Simulation summary

- hexagonal intermetallic Zr5Ir3 (P6_3/mcm): r²SCAN mass that the first step takes up as H2 0.39 %
- rhombohedral Sc5As4Te (R-3m): r²SCAN mass that the first step takes up as H2 0.15 %
- trigonal intermetallic Y3ZnIn2 (P-3m1): r²SCAN mass that the first step takes up as H2 0.36 %
- monoclinic scandium nickel silicide (Sc2NiSi) (P2_1/m): r²SCAN mass that the first step takes up as H2 0.25 %
- tetragonal intermetallic Sc5Ni2Bi (I4/mcm): r²SCAN mass that the first step takes up as H2 0.37 %
- tetragonal intermetallic Zr4Ir (P-42_1c): r²SCAN mass that the first step takes up as H2 0.36 %